The (100) surface of MoPt4 (I4/m) (9.3 Å film) was studied in PET-OMat-S (machine-learned potential), where its specific surface energy equals 2.40 J m-2.
Within SOGGA, Ba4Sr4Ca5(101) (I4/m, #87) (5.5 Å thick) (remark: doubtful: it includes the strain energy of another functional's geometry) is found to have a specific surface energy of 0.46 J m-2.
Within r2SCAN meta-GGA, the (010) surface of Rb2CuTaSe4 (Fddd) (13.8 Å film) is found to have a specific surface energy of 0.24 J m-2.
The (10-10) surface of Ti2Si (P63/mmc) (7.6 Å film) was studied in HSEsol (remark: doubtful: it includes the strain energy of another functional's geometry), where its specific surface energy equals 2.79 J m-2.
Within MS-PBEl, MgLaCuZn(110) (F-43m, #216) (7.3 Å thick) (remark: doubtful: it includes the strain energy of another functional's geometry) is found to have a specific surface energy of 0.94 J m-2.
Within r2SCAN meta-GGA, the (11-20) surface of Mg4Pt2GaGe (P-6m2) (8.7 Å film) is found to have a specific surface energy of 1.15 J m-2.
Within GGA-PBEsol, CaY2As2(101) (P4/mbm, #127) (10.5 Å thick) is found to have a specific surface energy of 1.35 J m-2.
Within WC, the (001) surface of PdAg2 (I4/mmm) (11.8 Å film) is found to have a specific surface energy of 1.28 J m-2.